compound; system; functional; remark; result
AlN(10-10), with one NH2 on each top Al and one H on each top N; "F atom (in F5W; bonded to W; accepting an H bond from N) of reacted WF6 (split into F5H2NW (with NH2 from the slab, on N) and F (on Al)), coverage 1.08 per nm²"; PBEsol ΔSCF on r2SCAN+rVV10 geometries; "not checked against measurements; other products may be lower"; F 1s BE shift (reference: F attached to W in WF6 vapor) -3.71 eV
hydroxylated α-Al2O3(0001), with 15.3 bridging OH per nm²; F atom (bonded to P) of intact adsorbed PF5, coverage 0.73 per nm²; HSE06 ΔSCF on r2SCAN+rVV10 geometries; "not checked against measurements; at best metastable, as a reacted form is lower; a bond of the surface opens"; F 1s BE shift from the 5-atom average of F bonded to P in gas-phase PF5 -4.00 eV
clean m-ZrO2(-111); "F atom (in C2F3O2; bonded to C; one of 3 alike) of reacted CF3COOH (split into C2F3O2 (on Zr) and H (on O)), areal coverage of 0.75 per square nanometer"; PBEsol ΔSCF on r2SCAN+rVV10 geometries; "not checked against measurements; other products may be lower"; F 1s BE shift (reference: F attached to C in CF3COOH vapor) -1.56 eV
pristine Mo(110); "F atom (bonded to Ta, and to Mo of the surface; one of 3 alike) of intact adsorbed TaF5, areal coverage of 0.89 per square nanometer"; r2SCAN ΔSCF on r2SCAN+rVV10 geometries; "not checked against measurements; partly dissociated, with a bond stretched by over 18%"; "ΔEB(F 1s) + Φ(adsorbate-free surface), relative to the average over 5 F bonded to Ta in gaseous TaF5 -3.51 eV; initial-state part of the F 1s shift (relative to F bonded to Ta in gaseous TaF5, a mean over 5 such atoms, after adding the adsorbate-free surface's work function) -0.50 eV; final-state (screening) part of the F 1s shift (relative to F bonded to Ta in gaseous TaF5, a mean over 5 such atoms, after adding the adsorbate-free surface's work function) -3.01 eV"
bare monoclinic HfO2(001); "F atom (bonded to W; one of 2 alike) of intact adsorbed WF6, coverage 0.95 per nm²"; r2SCAN ΔSCF on r2SCAN+rVV10 geometries; "not checked against measurements; the surface is metastable, as it has a lower form; at best metastable, as a reacted form is lower; a bond of the surface opens; less sure, as electrons probably drifted into a level that the hole pulls down"; "F 1s BE shift (reference: F attached to W in WF6 vapor) -1.41 eV; core-hole screening part of the F 1s CLS relative to F bonded to W in an isolated WF6 molecule -1.36 eV"
Ru(0001), with a quarter layer of O in hcp hollows (2×2); F atom (bonded to C, and to Ru of the surface) of intact adsorbed CH2F2, coverage 0.99 per nm²; r2SCAN ΔSCF on r2SCAN+rVV10 geometries; not checked against measurements; "F 1s BE shift (after adding the work function of the surface without adsorbates, reference: F attached to C in CH2F2 vapor) -1.63 eV; F 1s BE shift, initial-state part (adsorbate-free surface WF added, reference: F bonded to C in gas-phase CH2F2) 1.33 eV; F 1s BE shift due to final-state effects, referenced to F bound to C in CH2F2 vapor (WF of the adsorbate-free surface added to the BE) -2.96 eV"
bare (101) surface of anatase TiO2; "F atom (bonded to C; one of 7 alike) of intact adsorbed octafluorocyclobutane, areal coverage of 0.86 per square nanometer"; PBEsol ΔSCF on r2SCAN+rVV10 geometries; not checked against measurements; F 1s BE shift (reference: F attached to C in C4F8 vapor) -0.57 eV
silicon (100) surface (2×1) whose dimers each carry one hydrogen atom and one OH group, with all the groups on the same side of the row; F atom (bonded to Si of the surface) of reacted hexafluorobutadiene (split into C4F5 (on Si) and F (on Si)), areal coverage of 0.85 per square nanometer; PBEsol ΔSCF on r2SCAN+rVV10 geometries; "not checked against measurements; the surface is metastable, as it has a lower form; other products may be lower"; ΔBE F 1s vs. gaseous C4F6 reference (F bonded to C, r(F–C) 1.35 Å) -3.62 eV
bare TiN(100) surface; "F atom (bonded to C, and to Ti of the surface; one of 2 alike) of intact adsorbed CH2F2, areal coverage of 0.86 per square nanometer"; r2SCAN ΔSCF on r2SCAN+rVV10 geometries; "not checked against measurements; the hole is probably overscreened in this small cell"; "F 1s BE shift (after adding the work function of the surface without adsorbates, reference: F attached to C in CH2F2 vapor) -1.95 eV; F 1s BE shift due to final-state effects, referenced to F bound to C in CH2F2 vapor (WF of the adsorbate-free surface added to the BE) -3.05 eV"
4H-silicon carbide; complex formed by a fluorine-for-carbon substitution and an aluminum-for-silicon substitution (FC–AlSi), 4H polytype, charge 0, on the C site with 4 Si at 1.89 Å and the Si site with 4 C at 1.89 to 1.90 Å, atom: F with 1 Si at 1.70 Å and 1 Al at 1.85 Å, part of the defect; r2SCAN ΔSCF; such values missed their lab check, which had only other elements; "F 1s XPS chemical shift vs. F on the C site (q = +1) -0.51 eV; initial-state component of the F 1s XPS chemical shift, referenced to fluorine substituting for carbon in the +1 charge state -0.74 eV; final-state contribution to the F 1s core-level shift relative to F on the C site in charge state +1 0.23 eV"
hydroxylated hexagonal La2O3(0001), with 10.0 OH per nm²; "F atom (bonded to La of the surface; accepting 2 H bonds from O) of reacted ClF3 (split into ClF2 (on La) and F (on La)), coverage 0.83 per nm²"; HSE06 ΔSCF on r2SCAN+rVV10 geometries; "not checked against measurements; one of several forms of this termination; the surface is metastable, as it has a lower form; other products may be lower; a little less sure, as it converged slowly"; F 1s BE shift from the 3-atom average of F bonded to Cl in gas-phase ClF3 -5.97 eV
hydroxylated ZnO(10-10) surface of wurtzite with 3.0 terminal OH, 3.0 bridging OH and 3.0 H2O molecules per nm²; "F atom (in F5W; bonded to W) of the adsorbed product of the step O-H* + WF6 → O-WF5* + HF, areal coverage of 0.75 per square nanometer"; r2SCAN ΔSCF on r2SCAN+rVV10 geometries; "not checked against measurements; the product may have lower forms; less sure, as electrons probably drifted into a level that the hole pulls down"; "F 1s BE shift (reference: F attached to W in WF6 vapor) -3.61 eV; core-hole screening part of the F 1s CLS relative to F bonded to W in an isolated WF6 molecule -1.09 eV"